First-principles data

## Hf$_2$RuAl$_3$ (space group P6$_3$/mmc)
DFT (LDA) results
calculated E$_{gap}$: 0.00 eV

## H$_4$Pb$_2$CuO$_4$I$_2$ (space group P4mm)
LC-ωPBE results
calculated E$_{gap}$: 7.35 eV

## Ge$_4$SiC$_5$ (space group R3m)
r²SCAN+rVV10 results
V/N: 12.6 Å^3/atom

## NiPd$_3$InBi (space group P3m1)
AM05 results
mean density of states in a window of roughly ±0.2 eV centred on E$_F$: 0.585 states/eV per atom

## Cs2NaAgF6 (space group Fm-3m)
DFT (LDA) results
V/N: 15.9 Å^3/atom

## Sr$_3$Al$_2$O$_6$ (space group I4/mmm), -2.4% equibiaxial strain in (100)
SevenNet-0 (machine-learned potential) results
V/N: 12.9 Å^3/atom

## Ti$_4$Mo$_3$ (space group Cm), +2% biaxial strain parallel to (010), zero out-of-plane strain
hybrid DFT (HSE06) results
calculated E$_{gap}$: 0.00 eV

## Ge$_5$Si$_2$ (space group R3m), at 3 gigapascals
DFT (r2SCAN) results
calculated E$_g$ (direct): 0.816 eV

## MgCd$_2$Hg$_2$Se$_5$ (space group R3m)
DFT (r2SCAN) results
orientationally averaged effective hole mass (harmonic average): 0.128 m_0

## Ag$_3$Mn$_3$VS$_8$ (space group R$\bar{3}$m), +0.75% equibiaxial strain in (0001)
BEEF-vdW results
total magnetic moment per atom: 0.85 μB per atom

## Cr$_2$NiGe (space group P4/mmm)
DFT (LDA) results
mean density of states in a window of roughly ±0.2 eV centred on E$_F$: 0.839 states/eV per atom
mean carrier speed at the Fermi energy: 3.114 10⁵ m/s

## Zn$_2$Cd$_3$S$_3$Se$_2$ (space group R3m)
TPSS results
remark: doubtful: it includes the strain energy of another functional's geometry
ΔE$_f$: -0.61 eV/atom